First-principles data

PBE gives CoGe in No. 194 a density of states within about 0.2 eV of the Fermi level of 0.531 states/eV per atom and a mean Fermi velocity of 5.244 10⁵ m/s. r2SCAN gives Sn3Zn3As4 in P-42m (remark: doubtful) a density of states within about 0.2 eV of the Fermi level of 0.224 states/eV per atom. LDA gives MoRu5 in No. 8 a density of states within about 0.2 eV of the Fermi level of 0.824 states/eV per atom. WC gives ordered W0.75Mo0.25N in No. 25 (+1.6% equibiaxial strain in (100)) a density of states within about 0.2 eV of the Fermi level of 0.529 states/eV per atom.